At the rev-vdW-DF2 level, cubic VBaS3 [#221] (external pressure of 4 GPa) shows an average DOS within approximately ±0.2 eV of the Fermi level of 0.515 states/eV per atom and a spin polarization near the Fermi level of 14.70 %.
At the DFT-PBEsol level, tetragonal RuLaGe [#129] shows a volume per atom of 21 Å^3/atom.
According to DFT-r2SCAN, In3N2As [I-4m2] has an average DOS within approximately ±0.2 eV of the Fermi level of 0.145 states/eV per atom.
According to PET-OMat-S (machine-learned potential), rhombohedral Au4W [#166] has a volume per atom of 17 Å^3/atom.
According to optB88-vdW, rhombohedral InAuSTe [#160] (remark: without LO-TO splitting) has a maximum zone-center phonon frequency (no LO-TO splitting) of 199 cm⁻¹.
According to DFT-r2SCAN, rhombohedral Bi2Sn2Ca [#166] (biaxial ε∥ = -1%, (10-10) plane) has a cell parameter a of 4.550 Å, a unit-cell edge length c of 27.14 Å, a ρ_calc of 7.182 g/cc, an avg. NN distance rNN of 3.079 Å, a shortest bond length from Bi to its first coordination sphere of 3.032 Å and a largest Bi–ligand distance in the first coordination shell of 3.277 Å.
According to HSE06+D3, triclinic C5H4N2O3Se2 [#2] (constrained to the C5H4N2O3S2 lattice) has a calculated bandgap energy of 3.0 eV.
At the r²SCAN+D3(BJ) level, monoclinic CCl3F3Ge [#12] (constrained to the CCl3F3Si lattice) (remark: doubtful) shows a CBM effective mass of 2.17 m₀.
According to rev-vdW-DF2, Cd5PbS3Se3 [P3m1] has a ΔEf of -0.6 eV atom⁻¹.
At the MACE-MPA-0 (machine-learned potential) level, CdHgZn2S4 [I-42m] shows an incompressibility of 59 GPa.
At the rVV10 level, CAl4F6O [R3m] shows a lowest zone-center optical phonon frequency (negative if imaginary) of -144.5 cm⁻¹.
At the DFT (LDA) level, hexagonal Al2ZnB6 [#191] (ordered P6/mmm structure with 42% unlike-atom pairs) (remark: doubtful: it includes the strain energy of another functional's geometry) shows a ΔEf of 0.0 eV atom⁻¹.